First-principles data

| crystal | space group | method | result |
|---|---|---|---|
| HfTa4Mo | C2/m | r2SCAN meta-GGA | Ta–Mo nearest-neighbor distance 2.74 Å; Hf–Ta nearest-neighbor distance 2.92 Å |
| Ag2HfTi2S6 | P-31m | r2SCAN meta-GGA | Ti–S nearest-neighbor distance 2.50 Å; Hf–S nearest-neighbor distance 2.52 Å; Ag–S nearest-neighbor distance 2.73 Å |
| Cu8AlSi2 | Immm | r2SCAN meta-GGA | ρλ figure of merit along the worst transport axis 14.8 ×10⁻¹⁶ Ω m² |
| LiAgS | Cmme | r2SCAN meta-GGA | average partial charge on lithium by Bader partitioning 0.89 e; average partial charge on silver by Bader partitioning 0.30 e; average partial charge on sulfur by Bader partitioning -1.19 e |
| Sc3AuC | P-6 | r2SCAN meta-GGA | L* 72; a* value 3; colour coordinate b* 1; chroma in the CIE L*a*b* colour space 3 |
| Cu4Ag3Au2 | C2/m | r2SCAN meta-GGA | Cu–Ag nearest-neighbor distance 2.66 Å; Cu–Au nearest-neighbor distance 2.66 Å |
| C10H9ClN2O4 | P21 | r²SCAN+rVV10 | C 2p orbital occupancy per atom 2.6; mean energy of the filled carbon 2p states measured from the valence band edge -4.98 eV; H 1s orbital occupancy per atom 0.7; mean energy of the filled hydrogen 1s states measured from the valence band edge -5.74 eV; O 2p orbital occupancy per atom 4.5; mean energy of the filled oxygen 2p states measured from the valence band edge -3.44 eV |
| SrAuZn2Al | Imm2 | r2SCAN meta-GGA | reflectance at 450 nm 59 %; reflectance at 550 nm 68 %; reflectance at 633 nm 71 %; reflectance at 650 nm 72 % |